{"compound": "Ba3SiI2", "space_group": "Immm", "method": "PET-MAD-S 1.6 (machine-learned potential)", "lowest zone-center optical phonon frequency (negative if imaginary) [cm-1]": 41.66}